Ca4Mg2OsO4 [I4/mmm]
functional: r²SCAN+rVV10
remark: the magnetic order is undecided
largest site-resolved magnetic moment: 0.47 μ_B
magnetization: 0.02 T
abs(P(E$_{F}$)): 12 %
E(lowest non-FM order) − E(FM): 0.0 meV per magnetic atom

NaCaPd$_{6}$ [P4/mmm, No. 123]
functional: DFT (r2SCAN)
remark: the magnetic order is undecided
largest site-resolved magnetic moment: 0.09 μ_B
magnetization: 0.03 T
abs(P(E$_{F}$)): 12 %
E(lowest non-FM order) − E(FM): 0.0 meV per magnetic atom

Na$_{3}$Dy$_{4}$Cu$_{24}$PtO$_{32}$ [Cm, No. 8]
functional: r²SCAN+U
remark: 4f moments left out
largest site-resolved magnetic moment: 0.61 μ_B
magnetization: 0.02 T

Li3GdNb20O32 [P1]
functional: DFT (r2SCAN)
remark: the magnetic order is undecided
largest site-resolved magnetic moment: 6.83 μ_B
magnetization: 0.14 T
E(lowest non-FM order) − E(FM): -13 meV per magnetic atom